Calculated properties

- BN (F-43m), Zn on B's site, net spin 1 μB at charge 0 and 0 μB at charge -1: DD-r2SCAN (remark: such values missed their lab check) vertical emission energy for recombination of a conduction band electron with the defect in charge state 0 5.03 eV, vertical photoionisation energy for electron release from charge state -1 5.87 eV, vertical photoluminescence energy for hole capture at charge -1 0.80 eV, vertical optical ionization energy, hole to the valence band, initial charge state 0 1.65 eV
- beta-Si3N4 (P63/m), B on Si's site next to Si on N's site, on the N site with 3 Si neighbours at a mean 1.74 Å, net spin 1 μB at charge -1 and 0 μB at charge -2, in a metastable form at charge -1: r²SCAN (remark: one charge is never the lowest (negative U); the same atoms are lower as another defect; such energies were too low in their lab check) vertical emission energy for recombination of a conduction band electron with the defect in charge state -1 1.14 eV, vertical photoionisation energy for electron release from charge state -2 2.99 eV, vertical photoluminescence energy for hole capture at charge -2 2.00 eV, vertical optical ionization energy, hole to the valence band, initial charge state -1 3.85 eV
- c-diindium trioxide, indium-site magnesium, In site type: 6 × O at mean 2.19 Å, spin polarization 2 μB at q = +1 and 1 μB at q = 0: HSE06 (remark: the same atoms are lower as another defect; such energies were too low in their lab check) vertical emission energy for recombination of a conduction band electron with the defect in charge state +1 1.03 eV
- wurtzite aluminium nitride, aluminum-site iridium, M_tot = 0 μ_B at q = +2, M_tot = 1 μ_B at q = +1: DD-r2SCAN (remark: such values missed their lab check) vertical emission energy for recombination of a conduction band electron with the defect in charge state +2 3.87 eV, vertical photoionisation energy for electron release from charge state +1 5.45 eV, vertical photoluminescence energy for hole capture at charge +1 1.20 eV, vertical optical ionization energy, hole to the valence band, initial charge state +2 2.78 eV
- alpha-aluminum(III) oxide (R-3c, rhombohedral), aluminum-site magnesium adjacent to a hydrogen interstitial defect, spin magnetic moments of 1 and 0 μB in charge states -1 and -2, respectively, metastable in charge state -1: DD-r2SCAN (remark: one charge is never the lowest (negative U); the pair isn't bound at some charges; such values missed their lab check) vertical emission energy for recombination of a conduction band electron with the defect in charge state -1 1.09 eV, vertical photoionisation energy for electron release from charge state -2 6.52 eV, vertical photoluminescence energy for hole capture at charge -2 3.63 eV, vertical optical ionization energy, hole to the valence band, initial charge state -1 9.06 eV
- β-gallium sesquioxide (C2/m, monoclinic), gallium-site calcium adjacent to a vacancy on the gallium sublattice, first Ga site 4-coordinate by O, mean 1.84 Å, second Ga site 6-coordinate by O, mean 2.00 Å, spin-only moments 1 μB (charge +1) and 2 μB (charge 0): r²SCAN (remark: the same atoms are lower as another defect; the spin is unsure; may be a broken-symmetry spin state; such energies were too low in their lab check) vertical emission energy for recombination of a conduction band electron with the defect in charge state +1 1.77 eV
- A-lanthanum sesquioxide, oxygen-site fluorine, O site in a shell of 6 La, mean radius 2.73 Å, charge states 0 and -1 with net moments of 1 μB and 0 μB respectively, the -1 state being metastable: HSE06 (remark: the host also self-traps holes; such energies were too low in their lab check) vertical photoluminescence energy for hole capture at charge -1 4.31 eV
- B3 aluminium arsenide, vacancy on the aluminum sublattice, M_tot = 2 μ_B at q = -1, M_tot = 1 μ_B at q = -2: HISS (remark: the spin is unsure; such values missed their lab check) vertical emission energy for recombination of a conduction band electron with the defect in charge state -1 0.70 eV, vertical photoionisation energy for electron release from charge state -2 1.42 eV, vertical photoluminescence energy for hole capture at charge -2 0.96 eV, vertical optical ionization energy, hole to the valence band, initial charge state -1 1.68 eV